{"compound": "Sn3SiO8", "space_group": "Cmmm", "system": "neutral O vacancy defect (Vac_O) (next to 3 Sn), supercell size: 24 atoms, reference: pure elements", "method": "DFT (PBEsol)", "remark": "doubtful: it includes the strain energy of another functional's geometry", "formation energy [eV]": 4.21}
{"compound": "NbS2Cl2", "space_group": "C2/m", "system": "neutral Cl vacancy, 30-atom cell, from the pure elements", "method": "PBE+D3(BJ)", "formation energy [eV]": 3.11}
{"compound": "beta-gallium sesquiselenide", "space_group": "Cc", "system": "neutral Ga vacancy defect (Vac_Ga) (site 1 of 2), 30-atom simulation cell, Se-rich chemical potentials", "method": "DFT (PBEsol)", "formation energy [eV]": 1.49}
{"compound": "Mo2SSe3", "space_group": "P-6m2", "system": "neutral Se vacancy defect (Vac_Se) (site 1 of 3), supercell size: 36 atoms, reference: pure elements", "method": "r2SCAN+D3(BJ)", "formation energy [eV]": 3.03}
{"compound": "Al3InSb4", "space_group": "P-43m", "system": "neutral O interstitial (O_i), supercell size: 32 atoms, reference: pure elements", "method": "r2SCAN meta-GGA", "remark": "doubtful: it includes the strain energy of another functional's geometry", "formation energy [eV]": -2.13}
{"compound": "MgGeTi2O6", "space_group": "R3", "system": "neutral Mg interstitial (Mg_i), supercell size: 40 atoms, reference: pure elements", "method": "PET-OMAD-S (machine-learned potential)", "formation energy [eV]": 0.04}
{"compound": "YIn3N4", "space_group": "Pm-3m", "system": "neutral In-on-Y antisite, 32-atom cell, from the pure elements", "method": "r2SCAN meta-GGA", "formation energy [eV]": 3.64}
{"compound": "Ga2Al5As7", "space_group": "P1", "system": "neutral Ga vacancy, 28-atom cell, from the pure elements", "method": "PET-MAD-S 1.6 (machine-learned potential)", "formation energy [eV]": 4.15}
{"compound": "Mg3Zn5O8", "space_group": "Amm2", "system": "neutral Mg vacancy (site 2 of 2), 32-atom cell, from the pure elements", "method": "PBE+rVV10L", "remark": "doubtful: it includes the strain energy of another functional's geometry", "formation energy [eV]": 8.14}
{"compound": "galena (lead monosulfide)", "system": "neutral Pb vacancy defect (Vac_Pb), 32-atom simulation cell, S-rich chemical potentials", "method": "optB86b-vdW", "remark": "doubtful: it includes the strain energy of another functional's geometry", "formation energy [eV]": 1.48}
{"compound": "Mo6PtAl", "space_group": "Pm-3", "system": "neutral Pt-on-Al antisite defect (Pt_Al), supercell size: 32 atoms, reference: pure elements", "method": "SevenNet-0 (machine-learned potential)", "formation energy [eV]": 0.34}
{"compound": "NaReO4 (sodium rhenate(VII))", "space_group": "C2/c", "system": "neutral H interstitial (H_i), supercell size: 24 atoms, reference: pure elements", "method": "r2SCAN meta-GGA", "remark": "doubtful", "formation energy [eV]": 0.81}
{"compound": "nitratine (NaNO3)", "space_group": "R-3c", "system": "neutral N vacancy, 30-atom cell, from the pure elements", "method": "PET-OMat-S (machine-learned potential)", "formation energy [eV]": 2.86}
{"compound": "GeSiO4", "space_group": "P-421m", "system": "neutral Si vacancy defect (Vac_Si), supercell size: 24 atoms, reference: pure elements", "method": "PW91", "remark": "doubtful: it includes the strain energy of another functional's geometry", "formation energy [eV]": 13.38}
{"compound": "In5AlSb6", "space_group": "Pmm2", "system": "neutral In vacancy defect (Vac_In) (site 3 of 3), supercell size: 24 atoms, reference: pure elements", "method": "DFT (PBE)", "remark": "doubtful: it includes the strain energy of another functional's geometry", "formation energy [eV]": 1.64}
{"compound": "calcite-type gallium orthoborate", "system": "neutral Li interstitial (Li_i), supercell size: 40 atoms, reference: pure elements", "method": "DFT-LDA", "remark": "doubtful: it includes the strain energy of another functional's geometry", "formation energy [eV]": 1.16}